First-principles data

2H-VS2 (P63/mmc); r2SCAN+rVV10; average volume of vanadium atoms by Bader partitioning 8.8 Å3; average volume of sulfur atoms by Bader partitioning 22.0 Å3
Zr2Ni (Pnma, orthorhombic); r2SCAN meta-GGA; ratio of absorption cross-section to particle volume for a small sphere suspended in water at wavelengths of 400 to 700 nm 11 μm²/μm³; ratio of absorption cross-section to particle volume for a small sphere suspended in water at wavelengths of 700 to 1350 nm 4.6 μm²/μm³
Mg2AgAu9 (P4/mmm, tetragonal); r2SCAN meta-GGA; bulk resistivity times mean free path along the axis where the product is largest 10.5 ×10⁻¹⁶ Ω m²
Mn3TiP6Te2O24 (R3, rhombohedral); r2SCAN+U; nearest-neighbour bond length d(P–O) 1.49 Å; nearest-neighbour bond length d(Te–O) 1.92 Å; nearest-neighbour bond length d(Ti–O) 1.94 Å; nearest-neighbour bond length d(Mn–O) 1.98 Å